Calculated properties

1. O vacancy with added H and F near the interface of SiO2 on Si0.75Ge0.25(001) strained to Si, at a depth of 0.3 Å in the Si0.75Ge0.25 from interface 1: r2SCAN meta-GGA (remark: one site in one model; a metastable level in HSE06; the same calculation in HSE06 missed its lab check) +2/+1 CTL relative to the Si0.75Ge0.25 VBM 0.29 eV
2. the aqueous cleavage of the Ge-O bond of Ge(OH)3-OSiH3 (a cluster model of SiGe's oxide) by OH⁻, 4 further explicit waters, etchant at 1 mol/L, associative path: PBE0-D3(BJ)/SMD//B3LYP-D4 (remark: this method missed its lab check) complexation free energy at 25 °C (reactant complex minus separated reactants) -12.0 kJ/mol, Gibbs free energy of the first transition state (Ge-O bond formation) relative to the separated reactants at 25 °C 17.7 kJ/mol, Gibbs free energy of the first intermediate (adduct) relative to the separated reactants at 25 °C 12.5 kJ/mol, Gibbs energy ΔG of the 2nd intermediate (addition complex) relative to the infinitely separated reactants at 25 °C -20.5 kJ/mol, ΔG‡ for Ge-O bond cleavage via TS3 measured from the separated reactants at 25 °C 3.3 kJ/mol, relative free energy of the product complex (PC) at 25 °C, with the sum of the isolated reactants set to zero -26.9 kJ/mol
3. CH3CH2O coadsorbed with acac on Ir(111) (acac preadsorbed at 3.1 nm⁻²), 1.61 nm² cell, acac: acetylacetonate: rev-vdW-DF2 (remark: the layer has a lower arrangement that the search missed; the search may have missed a lower arrangement of the layer) shortest adsorbate-to-substrate O–Ir bond distance 1.99 angstrom, d_max(C-H) within the adsorbate 1.12 angstrom, C–C bond length in the adsorbate 1.52 angstrom, d(C–O) in the adsorbate 1.39 angstrom
4. Ti5Si3 (P63/mcm), dissolved Bi, rich limits set by the pure elements or spontaneous vacancies, ignoring other compounds: PBEsol on r²SCAN geometries (remark: the same calculation in r2SCAN missed its lab check) equilibrium activation energy for diffusion by the Ti vacancy mechanism, relative to its most stable site (Ti-rich limit) 8.30 eV, Q (V_Ti mechanism, equilibrium, Si-rich, from the most stable site) 3.73 eV
5. 4H-carborundum, substitutional Cl on the C site complexed with substitutional As on the Si site, lowest-energy structure taken separately for each charge: r2SCAN meta-GGA (remark: not checked against measurements) minimum eigenvalue of the elastic dipole tensor P(q = +2), electron chemical potential at the VBM (positive for a defect that expands the host) 14.9 eV, elastic dipole P_mid (intermediate eigenvalue, positive for outward expansion of the crystal), charge +2, EF = VBM 23.6 eV, largest elastic dipole eigenvalue at charge +2, Fermi energy at the valence-band maximum (positive if the lattice expands) 26.8 eV
6. isolated neutral Ta–Hg atom pair, lowest electronic state found, unrestricted calculation: scalar-relativistic ωB97M-V (remark: unlike r2SCAN's) N↑ − N↓ at 0.8 Å separation 3, N↑ − N↓ at 2 Å separation 3, N↑ − N↓ at 2.2 Å separation 3, N↑ − N↓ at 2.4 Å separation 3, N↑ − N↓ at 2.6 Å separation 3
7. otherwise adsorbate-free InN(10-10) surface, reaction In(CH3)2* + H* → InCH3* + CH4(g) (elimination from an adsorbed fragment; the group's CH3 leaves with the other site's H) at two bonded surface atoms (In-H and N-In(CH3)2), 1.61 nm² surface cell: RPBE//r²SCAN+rVV10 (remark: not checked against measurements; the surface rearranged as it relaxed) ΔE_des of the gaseous product -0.12 eV
8. initially clean monoclinic HfO2(-111) with 3.1 HCl per nm² adsorbed, removal of one surface atom as H2O(g), 1.31 nm² surface cell: r²SCAN+rVV10 (remark: not checked against measurements; a rebuilt layer, which a real surface needn't reach; an upper bound) E_removal (easiest site found, any ligands from the surface) 1.42 eV
9. B on Si's site with added H near the interface of pseudomorphic Si0.75Ge0.25 on Si(001), 3.4 Å into the Si0.75Ge0.25 from interface 1: HSE06 hybrid DFT (remark: one site in one model; one charge is only metastable; the passivant doesn't stay bonded at the defect; its rebonding leaves an atom further out short of a bond; this method missed its lab check) 0/-1 CTL relative to the Si0.75Ge0.25 VBM 1.55 eV
10. bare (0001) β-Si3N4, C atom (bonded to 2 H, N and C; C-N 1.50 Å, C-C 1.52 Å) of intact adsorbed Zr(NEtMe)4, at a coverage of 0.67/nm²: HSE06 ΔSCF on r²SCAN+rVV10 geometries (remark: not checked against measurements; the surface is metastable, as it has a lower form; partly dissociated, with a bond stretched by over 18%) shift in C 1s binding energy relative to C bonded to 2 H, N and C in gas-phase Zr(NEtMe)4 (TEMAZ) -0.15 eV
11. In2O3 with an amorphous structure, In atom (bonded to 6 O; 3.41 Å from the defect) at an O vacancy holding one H (charge +1; as H on metal; the missing O was bonded to 4 In; nearest metals In at 2.0 Å, In at 2.4 Å, In at 2.5 Å, In at 2.6 Å and In at 3.4 Å): LAK on r²SCAN geometries (remark: such values missed their lab check, which had only other elements; a learned potential made the glass) ¹¹⁵In quadrupole coupling C_Q (eQV_zz/h) 126 MHz
12. a-InGaO (In:Ga = 1:5), O atom (of a hydroxyl; neighbours Ga at 2.00 Å (which has 5 O), In at 2.22 Å (6 O), In at 2.32 Å (5 O); H at 0.991 Å; 0.99 Å from the defect) at interstitial H (charge +1; as a hydroxyl; nearest metals Ga at 2.5 Å, Ga at 2.6 Å, In at 2.8 Å, Ga at 2.8 Å and In at 2.9 Å): LAK with a full core hole on r²SCAN geometries (remark: such values missed their lab check; a learned potential made the glass) O K-edge XANES onset shift (same atom, with defect minus without) 2.20 eV, O K-edge XAS spectral centroid relative to that of the same atom in the absence of the defect 1.10 eV